{"compound": "first-order saddle point on the gas-phase protolysis pathway from AlH(CH3)2 + HCOOH to Al(HCOO)(CH3)2 + H2", "system": "singlet PES", "method": "ωB97X-D3(BJ)", "imaginary frequency magnitude [cm-1]": 808, "Al···H separation in the additional bonding contact between the reactants [Å]": 2.21, "Mayer bond order (MBO) of the additional Al–H bond linking the reactants": 0.15, "sum of Hirshfeld charges on the atoms of the first reactant [e]": -0.02}
{"compound": "transition structure for W(HCOO)(OH)Cl2 formation by gas-phase addition of HCHO to WO2Cl2", "system": "S = 0 pathway, step 2 of 2", "method": "ωB97X-D3(BJ)", "imaginary frequency magnitude [cm-1]": 1735, "W···C separation in the additional bonding contact between the reactants [Å]": 2.39, "Mayer bond order (MBO) of the additional W–C bond linking the reactants": 0.24, "W···O separation in the additional bonding contact between the reactants [Å]": 1.98, "Mayer bond order (MBO) of the additional W–O bond linking the reactants": 0.92, "sum of Hirshfeld charges on the atoms of the first reactant [e]": -0.02}
{"compound": "transition state of the gas-phase reaction HfCp2Cl2 + cyclo[OSiH2OSiH2OSiH2] → Hf(OSiH2OSiH2OSiH2Cl)Cp2Cl", "system": "singlet path; second reactant: a molecular model of a siloxane ring of three Si; surface modeled: silica", "method": "ωB97X-D3(BJ)", "imaginary frequency magnitude [cm-1]": 92, "sum of Hirshfeld charges on the atoms of the first reactant [e]": 0.25}
{"compound": "transition state of the gas-phase ligand exchange MoH2Cp2 + SiH2I2 → MoHCp2I + SiH3I", "system": "singlet PES", "method": "ωB97X-D3(BJ)", "imaginary frequency magnitude [cm-1]": 259, "Mo···Si separation in the additional bonding contact between the reactants [Å]": 3.55, "Mayer bond order (MBO) of the additional Mo–Si bond linking the reactants": 0.12, "sum of Hirshfeld charges on the atoms of the first reactant [e]": 0.53}